Computed values

* H_i near the a-Al2O3/a-SiO2 interface, 2.5 Å deep in the amorphous Al2O3 measured from interface #2, number of bonds: 1 to O for charge +1 e, 2 to Al for charge -1 e: r2SCAN meta-GGA (remark: one site in one model; its depth differs with its charge; the same calculation in HSE06 missed its lab check) transition level above valence band of amorphous Al2O3 (+1/-1) 2.71 eV